{"compound": "GeBiGaSe4", "space_group": "I-4m2", "method": "PET-MAD-S 1.6 (machine-learned potential)", "wavenumber of the lowest-lying optical phonon at the Brillouin zone centre (negative if imaginary) [cm⁻¹]": -143.7}
{"compound": "SiGe", "space_group": "P21/m", "system": "+2% (001) biaxial strain", "method": "DFT (LDA)", "wavenumber of the lowest-lying optical phonon at the Brillouin zone centre (negative if imaginary) [cm⁻¹]": 86.85}